DFT results

Ag2HgGeTe4 (I-4) by r2SCAN+rVV10 -> net moment 0.00 μB/atom
BaNi3V2O8(OH)2 (R-3m) by r2SCAN+U -> net moment 0.00 μB/atom
Cd2ZnS3 (Imm2) by r2SCAN+rVV10 -> net moment 0.00 μB/atom
Sr2LaCu4O8 (Cmmm) by DFT (r2SCAN) -> net moment 0.00 μB/atom
Y5N4 (P-3m1) by DFT (LDA) -> net moment 0.00 μB/atom
Li2CdSnTe4 (I-4) by DFT (r2SCAN) -> net moment 0.00 μB/atom
PaVO5 (C2/c) by DFT (r2SCAN) -> net moment 0.00 μB/atom
Ba2Ir3O8 (C2/m) by DFT (r2SCAN) -> net moment 0.00 μB/atom
Sc4Ag3Zn (P4/mmm) by DFT-PBEsol -> net moment 0.00 μB/atom
SnIrTe (P21/c) by DFT (r2SCAN) -> net moment 0.00 μB/atom
Sr5Ag2O8 (I4/mmm) by DFT (r2SCAN) -> net moment 0.00 μB/atom
half-Heusler ErPdSb by r2SCAN+rVV10 (remark: 4f moments left out) -> net moment 0.00 μB/atom
CuAl2S4 (Fd-3m) by DFT (r2SCAN) (remark: the magnetic order is undecided) -> net moment 0.00 μB/atom
Zr5Si3B (P63/mcm) by DFT (r2SCAN) -> net moment 0.00 μB/atom
CaTiTeO6 (P312) by DFT (r2SCAN) -> net moment 0.00 μB/atom
Y3In2Ga3O12 (Ia-3d) by hybrid DFT (HSE06) -> net moment 0.00 μB/atom